First-principles data

Formula	Space group	Theory	Result
NbCs₃Te₂S₂	No. 42	r2SCAN+rVV10	atomic volume 42.3 Å³/atom
Li4TcO4	P-1	r2SCAN	hull distance 22 meV atom⁻¹; cohesive energy 4.64 eV per atom; mass density 3.67 g/cm^3
Ca₂NiGe (calcium nickel germanide)	No. 160	r2SCAN+rVV10	ρλ product along the least favorable axis 32.1 ×10⁻¹⁶ Ω m²
Na₂AmCO₇P	No. 11	r2SCAN	effective density of states for holes at T = 300 K 2.7e+20 cm⁻³; splitting between the top valence band and the next same-spin band 0.00 eV; magnitude of the VBM offset between spin channels 1.69 eV
AgMgS₂O₈	No. 14	r2SCAN	average Bader volume of Ag 16.2 Å^3; average Bader volume of Mg 4.8 Å^3; average Bader volume of S 3.5 Å^3; average Bader volume of O 15.0 Å^3
Zn₃AuPdIrZr₃	No. 174	r2SCAN	Zr 4d orbital occupancy per atom 3.2; normalized first moment of the occupied Zr 4d projected density of states about EF -2.38 eV; Ir 5d orbital occupancy per atom 8.0; normalized first moment of the occupied Ir 5d projected density of states about EF -3.32 eV; Pd 4d orbital occupancy per atom 9.3; normalized first moment of the occupied Pd 4d projected density of states about EF -3.71 eV
Ba-Sr-Ag compound BaSrAg₁₀	No. 47	r2SCAN	unscreened Drude plasma frequency ħω_p 5.30 eV; unscreened plasma energy (minimum over polarisation directions) 4.17 eV; lowest plasmon energy ħω_pl 3.39 eV; spectral width of the transmission window above the plasmon 0.01 eV; plasmonic quality factor −ε1/ε2 at 633 nm 1.7; solar absorptance αs (opaque) 24 %
Pb₈O₁₃As₂	No. 12	r2SCAN	As 4p orbital occupancy per atom 1.2; VBM-referenced center of mass of the occupied As 4p partial DOS -4.86 eV; O 2p orbital occupancy per atom 4.9; VBM-referenced center of mass of the occupied O 2p partial DOS -2.54 eV